DFT results

## intermetallic Sc8Fe3RuPd4 (space group I4/mmm, No. 139)
SevenNet-0 (machine-learned potential) results
volume: 16.7 Å³/atom